Computed values

At the transition-state theory on optB88-vdW//r2SCAN+rVV10 level, methylsilane adsorbed on methyl-terminated amorphous SiO2 with residual OH (2.8 Si-CH3 and 1.4 OH per nm²), a model of SiOCH (surface cell area 1.45 nm²) (remark: not checked against measurements; one patch of a glass that a learned potential made; the slab may have a lower form) shows a kB T² d ln k_des/dT for molecular desorption at 250 °C of 0.46 eV, a 150 °C rate constant for desorption as the intact molecule, as log10(k/s⁻¹) of 9.5, a 250 °C rate constant for desorption as the intact molecule, as log10(k/s⁻¹) of 10.5, a 350 °C rate constant for desorption as the intact molecule, as log10(k/s⁻¹) of 11.2 and a 450 °C rate constant for desorption as the intact molecule, as log10(k/s⁻¹) of 11.7. According to transition-state theory on r2SCAN+rVV10, MoOCl4 adsorbed on a full inhibitor layer of trimethoxy(propyl)silane (bound by Si(nPr)(OMe)3 → SiC5H13O2* + CH2O* + ½ H2; 2.0 per nm²) on clean W(110) (surface cell area 1.48 nm²) (remark: not checked against measurements; each molecule is taken to wait as the bound ion; the adsorbed precursor is ionized, so this holds only at about one per cell; with estimated vibrations) has a kB T² d ln k_des/dT for molecular desorption at 400 °C of 2.71 eV, a log10 of the pre-exponential factor for molecular desorption in s⁻¹ at 400 °C of 16.6, a 250 °C rate constant for desorption as the intact molecule, as log10(k/s⁻¹) of -9.6, a 400 °C rate constant for desorption as the intact molecule, as log10(k/s⁻¹) of -3.7 and a 550 °C rate constant for desorption as the intact molecule, as log10(k/s⁻¹) of 0.0. According to transition-state theory on HSE06-D3(BJ)//r2SCAN+rVV10, (ethylcyclopentadienyl)(pyrrolyl)ruthenium adsorbed on a full inhibitor layer of acetylacetone (enol) (bound by Hacac + NH2* → C5H7O2* + NH3; 3.4 per nm²) on amorphous Si3N4 with 4.3 NH2 and 4.3 NH per nm² (1.16 nm² cell) (remark: not checked against measurements; one patch of a glass that a learned potential made; the slab has a lower form; with estimated vibrations) has a kB T² d ln k_des/dT for molecular desorption at 250 °C of 0.62 eV, a 150 °C rate constant for desorption as the intact molecule, as log10(k/s⁻¹) of 10.5, a 250 °C rate constant for desorption as the intact molecule, as log10(k/s⁻¹) of 12.0 and a 350 °C rate constant for desorption as the intact molecule, as log10(k/s⁻¹) of 12.9.